Calculated properties

Calculations on MgTaRuIr (F-43m) with HSE06 yield a ΔH_f of -0.78 eV/atom. Calculations on Pt2In (P63/mmc) (+2% biaxial strain in the (0001) plane) with WC yield an atomic volume of 17.4 A^3/atom. With MS2, we obtain for Nb6GaSn (Pm-3) (fixed Nb6AlGa cell) a density of states within about 0.2 eV of the Fermi energy of 1.414 states/eV per atom. With HSE06, we obtain for LaLi5 (F-43m) a ΔH_f of 0.06 eV/atom. Calculations on BaNiBr6 (R-3m) with r2SCAN yield a ΔH_f of -1.22 eV/atom. With rev-vdW-DF2, we obtain for As2Se3 (C2/m) (uniaxial strain ε = +1% along [010]) a theoretical direct band gap of 0.540 eV. Measurements on unstrained As2Se3 (phase not stated) find a smallest direct gap of 2.0 eV (single crystal, 300 K, optical absorption). Calculations on HfNi6Ge6 (P6/mmm) ((0001)-plane biaxial strain: +1.5%, cell clamped out of plane) with HSE06 yield a density of states within about 0.4 eV of the Fermi energy of 0.393 states/eV per atom, a strain energy of 6.322 meV/atom and an average in-plane normal stress (+ tensile, − compressive) of 5.030 GPa. With r2SCAN, we obtain for Fe2PtMn3Ni2 (R3m) a density of states within about 0.2 eV of the Fermi energy of 0.677 states/eV per atom, an electron spin polarization in an energy window around E_F of -52.32 % and a maximum site-projected spin moment of 3.769 μ_B. With PET-OMat-S (machine-learned potential), we obtain for Ti2Au2AlGa (P-4m2) a ΔH_f of -0.43 eV/atom. Calculations on La5As4Sb (I4/mmm) with PET-OMat-S (machine-learned potential) yield an atomic volume of 30.8 A^3/atom. Calculations on KHBr2 (I4/mcm) (under +1.5% shear between [001] and [100]) with GW (G₀W₀@r²SCAN) yield a theoretical band gap of 6.95 eV. Calculations on La6FeBi2 (P-62m) with PET-OMat-S (machine-learned potential) yield an atomic volume of 31.5 A^3/atom. With LDA, we obtain for Sr2Pd2Al (Fdd2) a density of states within about 0.2 eV of the Fermi energy of 0.536 states/eV per atom. With SCAN, we obtain for MoTi4N5 (I4/mmm) (fixed HfTi4N5 cell) a theoretical band gap of 0.00 eV. Calculations on HfPtMn (I4mm) with LDA yield a net magnetization of 0.00 μ_B/atom. With r²SCAN+rVV10, we obtain for C12H9NOS2 (P21/c) (at 1 GPa) a conduction-band effective mass of 3.88 m_e. Calculations on Sr2CoPd3Ga4 (P-4m2) with PBEsol+SOC yield a net magnetization of 0.01 μ_B/atom. Calculations on Nb3VRh4 (I4/mmm) with PBEsol yield a ΔH_f of -0.40 eV/atom. With PBEsol, we obtain for Na4NpO5 (I4/m) a Voigt–Reuss–Hill shear modulus of 34.19 GPa, a polycrystalline Young's modulus (Hill) of 83.60 GPa, a C11 of 59.28 GPa, a C12 of 27.75 GPa, a C13 of 41.13 GPa and a C33 of 174.5 GPa. With r²SCAN+D3(BJ), we obtain for Ga2S3 (R-3m) (1.5 GPa) a unit-cell edge length a of 3.506 Å, a unit cell dimension c of 25.57 Å, a crystallographic density D_x of 4.312 g/cm^3, a mean NN distance of 2.382 Å, a shortest center-to-vertex distance in the Ga coordination polyhedron of 2.320 Å and a longest Ga bond length in the first coordination shell of 2.320 Å. Experiment gives Ga2S3 (hexagonal) at ambient pressure a density of 3.7 g/cm³. Calculations on L12 AlCo3 with r2SCAN yield a density of states within about 0.2 eV of the Fermi energy of 0.560 states/eV per atom, a mean Fermi velocity ⟨v_F⟩ of 3.205 10⁵ m/s, an electron spin polarization in an energy window around E_F of -36.86 % and a maximum site-projected spin moment of 1.589 μ_B. With r2SCAN, we obtain for AgNi8In3 (R3m) an atomic volume of 13.3 A^3/atom. Calculations on C8H6ClN (P-1) with HSE06+D3 yield a theoretical band gap of 4.64 eV. With r2SCAN, we obtain for Cd3Mg2S3Te2 (I-4m2) a C33 of 57.52 GPa, a C44 of 22.61 GPa, a polycrystalline Poisson's ratio ν (Hill average) of 0.355, a polycrystalline longitudinal elastic wave velocity v_l of 4.065 km s⁻¹, a transverse sound velocity v_t of the polycrystalline aggregate of 1.927 km s⁻¹ and a Debye temperature from elastic constants of 212.3 K.